compound & system & theory & remark & result \\
\hline
bare W(110) slab & inhibitor layer of trimethylamine (bound by NMe3 → C3H8N* + ½ H2), slab cell with a surface area of 1.48 nm² & r2SCAN+rVV10 & this method missed its lab check on layers' densities and losses; its electronic state is in doubt & reaction energy per additional molecule on increasing the coverage from 2.7 to 3.4 nm⁻² -0.41 eV; reaction energy per additional molecule on increasing the coverage from 3.4 to 4 nm⁻² -0.15 eV \\
α-cristobalite SiO2(101) with 4.9 Q³ silanols per nm² & ordered monolayer of the silanetriol C12H12O3Si (O-H* + R-Si(OH)3 → O-Si(OH)2R* + H2O, R = biphenyl-4-yl) & rev-vdW-DF2 & not checked against measurements; the silanes aren't cross-linked; a small difference, which magnifies errors; at one density or more, includes a rearrangement of the surface & ΔE per added molecule (2.45 → 4.90 molecules/nm², ΔE < 0 favorable) -0.7 eV \\
amorphous Si3N4 with 4.3 NH2 and 4.3 NH per 100 Å² of surface & inhibitor layer of ethanethiol (bound by EtSH + NH2* → C2H5S* + NH3), slab cell with a surface area of 1.16 nm² & r2SCAN+rVV10 & this method missed its lab check on layers' densities and losses; one patch of a glass that a learned potential made; the slab has a lower form; this layer may not form & reaction energy per additional molecule on increasing the coverage from 0 to 0.9 nm⁻² -0.31 eV; reaction energy per additional molecule on increasing the coverage from 0.9 to 1.7 nm⁻² -0.19 eV; reaction energy per additional molecule on increasing the coverage from 1.7 to 2.6 nm⁻² -0.16 eV; reaction energy per additional molecule on increasing the coverage from 2.6 to 3.4 nm⁻² -0.08 eV; reaction energy per additional molecule on increasing the coverage from 3.4 to 4.3 nm⁻² 0.55 eV \\
bare TiN(100) surface & ordered monolayer of the thiol C8H18S (R-SH → RS* + ½ H2, R = octyl) & r2SCAN+rVV10 on rev-vdW-DF2 geometries & not checked against measurements; a small difference, which magnifies errors & ΔE per added molecule (3.20 → 3.74 molecules/nm², ΔE < 0 favorable) -2.1 eV; ΔE per added molecule (3.74 → 4.48 molecules/nm², ΔE < 0 favorable) -2.1 eV \\
bare Cu(111) slab & inhibitor layer of pivalic acid (bound by tBuCOOH → C5H9O2* + ½ H2), slab cell with a surface area of 1.48 nm² & optB88-vdW//r2SCAN+rVV10 & r2SCAN+rVV10 missed its lab check on layers' densities and losses & reaction energy per additional molecule on increasing the coverage from 0 to 0.7 nm⁻² -0.78 eV; reaction energy per additional molecule on increasing the coverage from 0.7 to 1.3 nm⁻² -0.89 eV; reaction energy per additional molecule on increasing the coverage from 1.3 to 2 nm⁻² -0.99 eV; reaction energy per additional molecule on increasing the coverage from 2 to 2.7 nm⁻² -1.13 eV; reaction energy per additional molecule on increasing the coverage from 2.7 to 3.4 nm⁻² -0.68 eV; reaction energy per additional molecule on increasing the coverage from 3.4 to 4 nm⁻² 0.47 eV \\
bare Mo(110) slab & inhibitor layer of butylphosphonic acid (bound by BuPO3H2 → PC4H10O3* + ½ H2), slab cell with a surface area of 1.54 nm² & r2SCAN+rVV10 & this method missed its lab check on layers' densities and losses; its electronic state is in doubt & reaction energy per additional molecule on increasing the coverage from 5.9 to 6.5 nm⁻² 3.14 eV \\
amorphous HfO2 with 6.7 OH per nm² & inhibitor layer of butanoic acid (bound by nPrCOOH + OH* → C4H7O2* + H2O), 1.19 nm² cell & optB88-vdW//r2SCAN+rVV10 & r2SCAN+rVV10 missed its lab check on layers' densities and losses; one patch of a glass that a learned potential made & reaction energy per additional molecule on increasing the coverage from 5 to 5.9 nm⁻² 0.36 eV \\
unmodified ruthenium (0001) & ordered monolayer of the phosphonic acid C12H24F3O3P (R-PO(OH)2 → RPO3H* + ½ H2, R = 12,12,12-trifluorododecyl) & r2SCAN+rVV10 on rev-vdW-DF2 geometries & not checked against measurements; a small difference, which magnifies errors & ΔE per added molecule (3.17 → 3.97 molecules/nm², ΔE < 0 favorable) -3.8 eV; ΔE per added molecule (3.97 → 4.54 molecules/nm², ΔE < 0 favorable) -3.7 eV \\
Si(100)-(2×1), with one OH and one H on each dimer, and every OH on the same side of the row & inhibitor layer of aniline (bound by aniline → C6H6N* + H*, opening a bond of the surface), 1.18 nm² cell & ωB97M-V//r2SCAN+rVV10 & r2SCAN+rVV10 missed its lab check on layers' densities and losses; this layer may not form & reaction energy per additional molecule on increasing the coverage from 0 to 0.8 nm⁻² -1.00 eV; reaction energy per additional molecule on increasing the coverage from 0.8 to 1.7 nm⁻² -1.22 eV; reaction energy per additional molecule on increasing the coverage from 1.7 to 2.5 nm⁻² -0.77 eV; reaction energy per additional molecule on increasing the coverage from 2.5 to 3.4 nm⁻² 0.31 eV \\
bare monoclinic WO3(001) & ordered monolayer of the alcohol C10H5F17O (R-OH → RO* + H*, R = 1H,1H,2H,2H-perfluorodecyl, H* on a surface anion) & optB88-vdW on rev-vdW-DF2 geometries & not checked against measurements; a small difference, which magnifies errors; at one density or more, protons moved, so the layer isn't quite the equation's product & ΔE per added molecule (1.84 → 3.69 molecules/nm², ΔE < 0 favorable) -2.5 eV \\
w-CoO(0001) with a bridging OH density of 5.7 × 10¹⁴ cm⁻² (Co native oxide model) & inhibitor layer of (dimethylamino)trimethylsilane (bound by SiMe3(NMe2) + H* → SiC3H9* + C2H7N), slab cell with a surface area of 1.40 nm² & r2SCAN+rVV10 & this method missed its lab check on layers' densities and losses; this layer may not form & reaction energy per additional molecule on increasing the coverage from 0 to 0.7 nm⁻² -0.92 eV; reaction energy per additional molecule on increasing the coverage from 0.7 to 1.4 nm⁻² -0.96 eV; reaction energy per additional molecule on increasing the coverage from 1.4 to 2.1 nm⁻² -1.13 eV; reaction energy per additional molecule on increasing the coverage from 2.1 to 2.8 nm⁻² -1.24 eV; reaction energy per additional molecule on increasing the coverage from 2.8 to 3.6 nm⁻² 1.03 eV \\
hydroxylated (0001) surface of wurtzite ZnO with 5.6 bridging OH groups per nm² & inhibitor layer of aniline (bound by aniline + OH* → C6H6N* + H2O), slab cell with a surface area of 1.44 nm² & rev-vdW-DF2//r2SCAN+rVV10 & r2SCAN+rVV10 missed its lab check on layers' densities and losses; the full layer is unfavourable at 200 °C and 100 Pa & reaction energy per additional molecule on increasing the coverage from 4.2 to 4.9 nm⁻² 0.55 eV; reaction energy per additional molecule on increasing the coverage from 4.9 to 5.5 nm⁻² 1.49 eV \\
hydroxylated α-Al2O3(0001) surface with 15.3 bridging OH groups per nm² & ordered monolayer of the silanetriol C18H40O3Si (O-H* + R-Si(OH)3 → O-Si(OH)2R* + H2O, R = octadecyl) & rev-vdW-DF2 & not checked against measurements; the silanes aren't cross-linked; a small difference, which magnifies errors & ΔE per added molecule (3.41 → 5.11 molecules/nm², ΔE < 0 favorable) -0.3 eV \\
unmodified cobalt (0001) & ordered monolayer of the phosphonic acid C12H27O3P (R-PO(OH)2 → RPO3H* + ½ H2, R = dodecyl) & BEEF-vdW on rev-vdW-DF2 geometries & not checked against measurements; a small difference, which magnifies errors & ΔE per added molecule (3.17 → 3.81 molecules/nm², ΔE < 0 favorable) -0.3 eV; ΔE per added molecule (3.81 → 4.76 molecules/nm², ΔE < 0 favorable) -1.4 eV \\
bare Cu2O(111) & ordered monolayer of the carboxylic acid C7H5F9O2 (R-COOH → RCOO* + H*, R = 1H,1H,2H,2H-perfluorohexyl, H* on a surface anion) & rev-vdW-DF2 & not checked against measurements; a non-stoichiometric surface may be more stable; a small difference, which magnifies errors; at one density or more, protons moved, so the layer isn't quite the equation's product; at one density or more, includes a rearrangement of the surface & ΔE per added molecule (1.61 → 2.15 molecules/nm², ΔE < 0 favorable) -1.6 eV; ΔE per added molecule (2.15 → 3.23 molecules/nm², ΔE < 0 favorable) -2.0 eV \\
bare monoclinic ZrO2(-111) & ordered monolayer of the phosphonic acid C6H7O3P (R-PO(OH)2 → RPO3H* + H*, R = phenyl, H* on a surface anion) & rev-vdW-DF2 & not checked against measurements; a small difference, which magnifies errors; at one density or more, protons moved, so the layer isn't quite the equation's product & ΔE per added molecule (2.25 → 4.51 molecules/nm², ΔE < 0 favorable) -2.0 eV \\